In1 N2 Sc1 (#166) by PBE => theoretical widest gap near the Fermi level 1.895 eV, theoretical gap between filled and empty levels 1.895 eV
Pt2 Si2 Y1 (#129) by r2SCAN => lattice constant a 4.174 Å, lattice constant c 9.846 Å
Pt2Si (I4/mmm), (100) surface, 5.9 Å film by PBEsol (remark: doubtful) => density of states within about 0.2 eV of the Fermi level 0.379 states/eV per atom
Al5 Cu1 Ni4 (#83), V_Ni⁰ defect, 30-atom simulation cell, with respect to the elemental phases by PBEsol => formation energy 1.2 eV
Ga1 O4 P1(100) surface (#82), d_slab = 4.9 Å by WC => ionization potential 8.2 eV
HgZnTe2 (P-4m2), Bi substituting for Te, 6.25% Bi by PBEsol => lattice constant a 4.419 Å, lattice constant c 6.381 Å, mean distance from the doped site to its 4 nearest neighbours 2.725 Å, change in volume per atom 0.146 %
α-GeSe (#62), two-dimensional crystal, number of layers: 5 by rev-vdW-DF2 => mean distance to the nearest neighbour 2.574 Å, height between the outermost atoms 24.68 Å, mean spacing of the layers 5.515 Å
BaPbSn2O6 (Fm-3m) by PBE => volume 14 Å³ per atom
LiLa2RuO6 (P21/c), (010) surface, 11.6 Å film by r2SCAN+D3(BJ)-ATM (remark: not the ground state) => ionization potential 5.5 eV
Rb4STe (R-3m), neutral S vacancy, 24-atom cell, from the pure elements by SevenNet-0 (machine-learned potential) => formation energy 1.9 eV
In3 P1 Sb2(010) surface (#44), d_slab = 20.1 Å by revTPSS (remark: doubtful: it includes the strain energy of another functional's geometry) => surface energy 0.4 J/m²
C2 Ge1 Si5(11-20) surface (#160), d_slab = 6.5 Å by PBEsol => mean distance to the nearest neighbour 2.063 Å, distance between the film's outermost nuclei 6.656 Å, shortest distance between two atoms 1.806 Å